Relaxed structures from a DFT study of interstitial Li at the perfect basal screw dislocation in AlN (P63mc)

They can include metastable forms and reference structures, such as a clean host or a free molecule. Learned potentials proposed many of the starting structures, and made any amorphous part.

The defect in the dipole's cell (Al288LiN288, charge +1), relaxed in r2SCAN:
577
Lattice="16.2484 -14.9327 1.5532 16.1962 14.9327 -1.5536 0 0 12.4276" pbc="T T T"
N 22.731 7.176 -0.652
Al 10.133 7.757 -0.597
Al 20.938 7.771 -0.477
N 20.941 9.669 -0.455
N 20.935 4.706 -0.371
Al 11.943 5.273 -0.379
N 11.928 7.171 -0.429
N 17.336 7.179 -0.363
Al 15.545 7.761 -0.353
N 15.549 9.658 -0.353
Al 11.937 10.237 -0.428
Al 17.341 10.254 -0.351
N 15.545 4.688 -0.276
Al 17.337 5.283 -0.289
N 17.324 12.15 -0.286
Al 15.533 12.739 -0.26
N 11.928 2.196 -0.161
Al 20.906 2.81 -0.223
N 17.321 2.199 -0.117
Al 15.533 2.79 -0.128
N 15.559 -0.292 0.122
Al 17.344 0.302 0.098
N 20.943 -0.303 0.186
Al 11.958 0.292 0.161
N 3.772 2.202 0.184
Al 29.062 2.803 0.187
N 17.352 -2.78 0.292
Al 15.558 -2.19 0.268
Al 22.699 0.33 0.256
N 25.402 2.192 0.327
N 11.963 -2.791 0.361
Al 20.947 -2.199 0.39
N 10.2 -0.303 0.354
Al 10.177 -2.189 0.506
Al 7.44 2.79 0.517
N 10.163 -5.264 0.628
Al 22.754 -4.677 0.625
N 22.739 -2.778 0.604
N 7.438 4.688 0.581
Al 25.449 5.281 0.609
N 26.391 -5.272 0.925
Al 6.538 -4.668 0.934
N 9.213 7.173 0.939
Al 23.646 7.771 0.877
N 6.524 -2.769 0.964
Al 23.662 2.797 1.038
N 23.664 4.69 0.976
Al 9.222 5.27 0.954
Al 26.397 -2.189 1.074
N 20.03 7.187 1.094
Al 12.843 7.755 1.126
N 12.848 9.65 1.113
Al 20.034 10.255 1.117
N 28.183 -2.803 1.195
Al 4.734 -2.196 1.176
N 26.424 -0.307 1.214
N 9.176 2.192 1.238
N 12.852 4.685 1.198
Al 20.028 5.294 1.183
N 14.637 7.174 1.197
Al 18.238 7.77 1.181
N 18.24 9.666 1.191
Al 14.643 10.244 1.196
Al 6.48 0.327 1.307
N 18.237 4.696 1.271
Al 14.645 5.275 1.261
N 14.632 12.14 1.276
Al 18.228 12.741 1.277
N 4.718 -0.299 1.377
N 31.776 -0.298 1.439
Al 28.182 0.293 1.403
N 14.63 2.197 1.442
N 20.001 2.201 1.374
Al 12.842 2.79 1.379
Al 18.22 2.798 1.413
Al 1.119 0.302 1.463
N 14.649 -12.738 1.673
Al 18.24 -12.133 1.701
N 12.874 -0.296 1.731
N 18.25 -0.294 1.678
Al 14.653 0.297 1.658
Al 20.029 0.312 1.69
N 28.15 2.191 1.723
N 18.253 -10.235 1.843
N 14.66 -2.782 1.839
Al 18.25 -2.192 1.839
Al 4.679 2.808 1.78
N 12.872 -10.24 1.92
Al 14.663 -9.645 1.856
Al 20.044 -9.64 1.929
N 14.656 -7.751 1.919
Al 18.25 -7.16 1.933
N 18.255 -5.265 1.923
Al 14.657 -4.677 1.92
N 20.042 -2.784 1.941
Al 12.867 -2.193 1.886
Al 9.221 0.275 1.899
N 6.434 2.181 1.939
Al 26.376 2.803 1.893
N 20.046 -7.746 2.018
Al 12.862 -7.16 1.991
N 12.865 -5.269 2.003
Al 20.049 -4.681 1.996
N 23.728 -0.295 1.956
N 9.238 -2.771 2.104
N 26.378 4.686 2.115
Al 6.501 5.27 2.123
N 9.243 -7.754 2.174
Al 23.665 -7.172 2.234
N 23.678 -5.267 2.201
Al 9.249 -4.672 2.197
Al 23.673 -2.189 2.166
N 7.456 -5.26 2.463
Al 25.468 -4.685 2.467
Al 7.456 -2.184 2.506
Al 22.731 5.278 2.541
N 22.731 7.176 2.455
Al 10.132 7.754 2.507
N 25.459 -2.785 2.569
N 10.155 4.685 2.554
Al 20.939 7.771 2.631
Al 11.936 10.236 2.641
N 3.822 -2.781 2.729
N 7.501 -0.288 2.715
N 22.662 2.178 2.724
N 20.936 4.707 2.737
Al 11.943 5.272 2.721
N 11.927 7.169 2.666
N 17.336 7.179 2.742
Al 15.545 7.761 2.747
N 15.548 9.657 2.743
N 20.942 9.669 2.653
Al 29.093 -2.199 2.784
Al 25.444 0.28 2.775
Al 10.151 2.797 2.779
N 15.545 4.688 2.829
Al 17.337 5.283 2.817
Al 17.341 10.253 2.751
N 17.324 12.149 2.822
Al 15.533 12.738 2.846
N 29.095 -0.306 2.94
N 11.928 2.197 2.947
Al 20.907 2.81 2.885
N 2.022 -0.294 2.991
Al 3.806 0.311 2.978
Al 30.874 0.297 3.012
N 17.322 2.2 2.991
Al 15.533 2.79 2.978
N 17.339 -12.734 3.229
Al 15.553 -12.138 3.244
N 15.559 -0.292 3.23
Al 17.344 0.302 3.205
N 20.945 -0.302 3.292
Al 11.958 0.293 3.269
N 3.77 2.202 3.291
Al 29.061 2.796 3.292
N 15.56 -10.242 3.393
Al 17.352 -9.645 3.404
N 17.351 -2.78 3.4
Al 15.558 -2.19 3.376
Al 22.702 0.33 3.358
N 25.403 2.186 3.436
N 20.953 -10.226 3.482
Al 11.968 -9.643 3.501
N 17.35 -7.75 3.478
Al 15.556 -7.16 3.473
N 15.558 -5.266 3.474
Al 17.351 -4.676 3.467
N 11.963 -2.791 3.468
Al 20.951 -2.199 3.493
N 10.199 -0.301 3.461
N 11.954 -7.749 3.552
Al 20.954 -7.166 3.588
N 20.963 -5.267 3.567
Al 11.96 -4.682 3.564
Al 10.177 -2.188 3.613
Al 7.44 2.79 3.623
Al 10.159 -7.161 3.712
N 10.163 -5.264 3.735
Al 22.754 -4.675 3.729
N 22.744 -2.775 3.706
N 7.438 4.687 3.687
Al 25.449 5.281 3.715
N 22.75 -7.761 3.762
N 26.388 -5.276 4.038
Al 6.539 -4.668 4.042
N 9.212 7.174 4.046
Al 23.646 7.771 3.984
N 6.524 -2.768 4.071
Al 23.665 2.796 4.144
N 23.665 4.689 4.083
Al 9.221 5.269 4.06
Al 26.397 -2.194 4.156
N 20.028 7.187 4.201
Al 12.852 7.732 4.213
N 12.869 9.628 4.175
Al 20.032 10.255 4.224
N 28.183 -2.806 4.312
Al 4.733 -2.196 4.282
N 26.423 -0.312 4.318
N 9.177 2.195 4.346
N 12.851 4.693 4.305
Al 20.027 5.295 4.29
N 14.643 7.17 4.302
Al 18.235 7.77 4.287
N 18.235 9.666 4.298
Al 14.658 10.243 4.291
Al 6.48 0.327 4.414
N 18.236 4.697 4.379
Al 14.648 5.273 4.367
N 14.629 12.137 4.387
Al 18.231 12.74 4.382
N 4.718 -0.299 4.483
N 31.775 -0.299 4.548
Al 28.182 0.289 4.51
N 14.629 2.201 4.549
N 20.001 2.201 4.481
Al 12.841 2.794 4.486
Al 18.22 2.799 4.52
Al 1.119 0.302 4.571
N 14.65 -12.738 4.78
Al 18.238 -12.134 4.807
N 12.874 -0.295 4.839
N 18.251 -0.293 4.785
Al 14.653 0.299 4.765
Al 20.031 0.312 4.796
N 28.15 2.188 4.833
N 18.252 -10.236 4.949
N 14.659 -2.782 4.946
Al 18.252 -2.191 4.945
Al 4.678 2.806 4.886
N 12.871 -10.244 5.027
Al 14.663 -9.647 4.962
Al 20.042 -9.641 5.035
N 14.656 -7.752 5.026
Al 18.248 -7.161 5.039
N 18.253 -5.265 5.029
Al 14.657 -4.677 5.026
N 20.045 -2.783 5.048
Al 12.867 -2.192 4.993
Al 9.221 0.278 5.007
N 6.435 2.182 5.045
Al 26.378 2.807 4.997
N 20.043 -7.748 5.123
Al 12.862 -7.16 5.097
N 12.865 -5.269 5.11
Al 20.045 -4.679 5.1
N 23.727 -0.292 5.064
N 9.238 -2.771 5.211
N 26.38 4.688 5.221
Al 6.498 5.264 5.227
N 9.243 -7.754 5.281
Al 23.663 -7.175 5.339
N 23.675 -5.268 5.31
Al 9.249 -4.671 5.304
Al 23.668 -2.185 5.266
N 7.456 -5.26 5.571
Al 25.465 -4.683 5.568
Al 7.456 -2.183 5.613
Al 22.731 5.278 5.647
N 22.731 7.176 5.562
Al 10.129 7.749 5.611
N 25.453 -2.782 5.66
N 10.156 4.695 5.663
Al 20.938 7.771 5.738
Al 11.979 10.161 5.682
N 3.823 -2.782 5.835
N 7.501 -0.287 5.822
N 22.662 2.179 5.832
N 20.935 4.707 5.844
Al 11.945 5.281 5.83
N 11.932 7.188 5.773
N 17.332 7.181 5.85
N 20.941 9.669 5.76
Al 29.088 -2.206 5.893
Al 25.44 0.296 5.867
Al 10.152 2.802 5.887
N 15.543 4.691 5.939
Al 17.336 5.285 5.925
Al 15.541 7.762 5.855
N 15.534 9.66 5.855
Al 17.336 10.252 5.859
N 17.329 12.148 5.928
Al 15.546 12.741 5.947
Al 20.907 2.811 5.992
N 2.023 -0.295 6.098
N 29.091 -0.315 6.054
Al 3.806 0.311 6.085
Al 30.873 0.297 6.119
N 11.928 2.2 6.055
N 17.321 2.201 6.098
Al 15.533 2.792 6.086
N 17.339 -12.734 6.337
N 15.559 -0.291 6.337
Al 17.344 0.303 6.312
Al 15.553 -12.138 6.35
N 20.947 -0.302 6.4
Al 11.958 0.295 6.376
N 3.77 2.201 6.398
Al 29.062 2.802 6.397
N 15.56 -10.242 6.5
Al 17.352 -9.645 6.51
N 17.352 -2.78 6.507
Al 15.558 -2.189 6.483
Al 22.702 0.331 6.466
N 25.403 2.191 6.539
N 20.95 -10.228 6.589
Al 11.969 -9.641 6.607
N 17.35 -7.75 6.585
Al 15.556 -7.16 6.579
N 15.558 -5.266 6.58
Al 17.351 -4.676 6.574
N 11.963 -2.79 6.575
Al 20.953 -2.198 6.602
N 10.199 -0.3 6.569
N 11.955 -7.748 6.658
Al 20.948 -7.169 6.692
N 20.952 -5.269 6.671
Al 11.96 -4.682 6.67
Al 10.177 -2.187 6.72
Al 7.44 2.792 6.731
Al 10.159 -7.16 6.818
N 10.164 -5.264 6.841
Al 22.734 -4.676 6.825
N 22.751 -2.777 6.816
N 7.437 4.693 6.796
Al 25.449 5.283 6.821
N 22.743 -7.768 6.863
Al 6.538 -4.667 7.148
Al 23.645 7.771 7.09
N 26.389 -5.269 7.157
N 6.524 -2.768 7.178
Al 26.369 -2.157 7.215
N 23.665 4.69 7.19
Al 9.221 5.273 7.17
N 9.207 7.186 7.154
Al 23.664 2.798 7.251
N 20.028 7.188 7.308
Al 12.843 7.756 7.337
N 12.822 9.669 7.327
Al 20.031 10.255 7.33
N 28.171 -2.832 7.43
Al 4.734 -2.196 7.389
N 26.421 -0.299 7.421
N 12.849 4.698 7.413
Al 20.028 5.295 7.397
N 14.634 7.182 7.411
Al 18.235 7.77 7.395
N 18.233 9.666 7.404
Al 14.641 10.249 7.407
Al 6.48 0.328 7.521
N 9.177 2.198 7.452
N 18.236 4.698 7.485
Al 14.645 5.28 7.475
N 14.65 12.145 7.491
Al 18.231 12.741 7.49
N 4.718 -0.299 7.59
Al 28.18 0.305 7.613
N 20.001 2.201 7.587
Al 12.841 2.797 7.594
Al 18.22 2.799 7.627
N 31.778 -0.297 7.654
Al 1.122 0.304 7.677
N 14.628 2.201 7.656
N 14.649 -12.738 7.888
Al 18.239 -12.133 7.913
N 12.874 -0.295 7.945
N 18.252 -0.294 7.892
Al 14.653 0.299 7.872
Al 20.031 0.311 7.904
N 28.149 2.196 7.938
Al 4.678 2.807 7.994
N 12.872 -10.24 8.133
N 18.252 -10.235 8.057
Al 14.663 -9.645 8.069
Al 20.043 -9.641 8.143
N 14.656 -7.751 8.132
Al 18.248 -7.16 8.147
N 18.252 -5.265 8.137
Al 14.658 -4.677 8.133
N 14.66 -2.782 8.052
Al 12.867 -2.192 8.1
Al 18.252 -2.192 8.052
Al 9.222 0.279 8.115
Al 26.376 2.813 8.102
N 20.044 -7.747 8.232
Al 12.862 -7.159 8.204
N 12.865 -5.268 8.216
Al 20.043 -4.681 8.21
N 20.046 -2.785 8.154
N 23.737 -0.303 8.18
N 6.435 2.183 8.152
N 9.238 -2.771 8.318
N 26.379 4.692 8.327
Al 6.497 5.264 8.342
N 9.243 -7.753 8.387
Al 23.641 -7.2 8.444
N 23.62 -5.293 8.412
Al 9.249 -4.671 8.41
Al 23.682 -2.193 8.381
N 7.456 -5.26 8.677
Al 25.366 -4.768 8.668
Al 7.456 -2.183 8.72
N 22.73 7.176 8.669
Al 10.132 7.759 8.722
N 25.499 -2.816 8.776
N 10.157 4.695 8.769
Al 22.73 5.279 8.754
Al 20.937 7.772 8.844
Li 27.262 -3.597 8.921
N 3.823 -2.782 8.943
N 7.501 -0.287 8.929
N 22.663 2.173 8.936
Al 11.945 5.284 8.94
N 11.933 7.194 8.891
N 20.94 9.669 8.866
Al 29.151 -2.152 9.001
Al 25.441 0.303 8.981
Al 10.152 2.803 8.993
N 15.543 4.691 9.042
N 20.936 4.706 8.95
Al 17.336 5.285 9.031
N 17.332 7.182 8.956
Al 15.541 7.764 8.965
N 15.534 9.662 8.962
Al 11.992 10.148 8.964
Al 17.336 10.253 8.966
N 17.329 12.149 9.037
Al 20.908 2.809 9.098
Al 15.546 12.743 9.065
N 2.024 -0.294 9.205
N 29.099 -0.287 9.156
Al 3.807 0.311 9.192
Al 30.886 0.312 9.226
N 11.928 2.2 9.161
N 17.321 2.2 9.204
Al 15.533 2.792 9.192
N 17.339 -12.733 9.444
N 15.559 -0.291 9.443
Al 17.344 0.302 9.419
Al 15.554 -12.133 9.456
N 20.947 -0.304 9.506
Al 11.958 0.294 9.483
N 3.771 2.202 9.505
Al 29.063 2.807 9.504
N 15.561 -10.239 9.606
Al 17.352 -9.644 9.618
N 17.352 -2.78 9.613
Al 15.558 -2.189 9.589
Al 22.704 0.325 9.578
N 25.402 2.196 9.643
N 20.951 -10.228 9.697
Al 11.969 -9.639 9.713
N 17.35 -7.749 9.693
Al 15.556 -7.159 9.686
N 15.558 -5.266 9.687
Al 17.35 -4.676 9.682
N 11.963 -2.791 9.681
Al 20.953 -2.199 9.706
N 10.2 -0.301 9.675
N 11.955 -7.746 9.765
Al 20.947 -7.169 9.805
N 20.95 -5.269 9.785
Al 11.96 -4.683 9.777
Al 10.177 -2.188 9.826
Al 7.441 2.79 9.839
Al 10.159 -7.16 9.925
N 10.163 -5.264 9.948
N 22.754 -2.78 9.919
N 7.439 4.689 9.903
Al 25.448 5.283 9.928
N 22.743 -7.767 9.982
Al 22.73 -4.678 9.956
N 26.403 -5.251 10.23
Al 23.645 7.771 10.197
Al 6.538 -4.667 10.255
N 6.524 -2.768 10.285
N 23.664 4.689 10.296
Al 9.223 5.273 10.276
N 9.216 7.18 10.258
Al 23.662 2.797 10.357
N 20.028 7.187 10.415
Al 20.032 10.255 10.437
N 28.158 -2.832 10.481
Al 4.734 -2.196 10.496
Al 26.36 -2.12 10.452
N 26.421 -0.274 10.542
N 12.851 4.695 10.519
Al 20.028 5.294 10.504
N 14.645 7.17 10.521
Al 12.855 7.732 10.468
Al 18.235 7.77 10.502
N 12.874 9.63 10.482
N 18.234 9.666 10.511
Al 14.661 10.246 10.529
Al 6.48 0.327 10.628
N 9.177 2.193 10.557
N 18.236 4.697 10.592
Al 14.649 5.273 10.584
N 14.627 12.14 10.591
Al 18.232 12.741 10.599
N 4.718 -0.299 10.697
Al 28.186 0.316 10.728
N 20.001 2.2 10.694
Al 12.841 2.795 10.7
Al 18.22 2.798 10.734
N 31.779 -0.295 10.761
Al 1.123 0.304 10.785
N 14.629 2.201 10.763
N 14.652 -12.73 10.994
Al 18.239 -12.132 11.021
N 18.251 -0.294 10.998
Al 14.653 0.298 10.978
Al 20.03 0.311 11.01
N 28.151 2.202 11.044
N 12.874 -0.296 11.051
Al 4.68 2.808 11.101
N 12.872 -10.237 11.239
N 18.252 -10.235 11.164
Al 14.664 -9.644 11.176
N 14.656 -7.75 11.24
N 18.251 -5.265 11.246
Al 14.657 -4.677 11.24
N 14.66 -2.782 11.159
Al 12.867 -2.193 11.207
Al 18.252 -2.192 11.158
Al 9.221 0.276 11.221
Al 26.374 2.808 11.211
Al 20.042 -9.641 11.251
N 20.042 -7.747 11.341
Al 12.862 -7.16 11.311
Al 18.248 -7.16 11.255
N 12.865 -5.269 11.324
Al 20.042 -4.68 11.321
N 20.046 -2.784 11.26
N 23.727 -0.296 11.282
N 6.435 2.181 11.259
N 9.238 -2.772 11.425
N 26.378 4.69 11.435
Al 6.501 5.27 11.445
N 9.242 -7.753 11.494
N 23.681 -5.265 11.517
Al 9.249 -4.672 11.517
Al 23.658 -2.186 11.498
Al 23.664 -7.173 11.555
N 7.456 -5.26 11.784
Al 25.47 -4.676 11.789
Al 7.456 -2.184 11.827
N 25.447 -2.775 11.908
N 10.155 4.687 11.875
Al 22.73 5.278 11.861
N 3.823 -2.782 12.05
N 7.501 -0.288 12.036
N 22.662 2.178 12.045
Al 29.086 -2.201 12.099
Al 25.435 0.298 12.113
Al 10.151 2.797 12.1
N 2.024 -0.294 12.312
N 29.091 -0.309 12.253
Al 3.807 0.312 12.299
Al 30.874 0.298 12.332
N 17.34 -12.732 12.551
Al 15.554 -12.135 12.566
N 15.561 -10.24 12.715
Al 17.352 -9.644 12.725
N 20.954 -10.226 12.803
Al 11.969 -9.641 12.821
N 17.349 -7.75 12.8
Al 15.556 -7.16 12.794
N 15.558 -5.266 12.795
Al 17.35 -4.676 12.79
N 11.954 -7.748 12.872
Al 20.954 -7.167 12.91
N 20.963 -5.268 12.887
Al 11.96 -4.683 12.884
Al 10.158 -7.161 13.032
N 22.751 -7.76 13.083
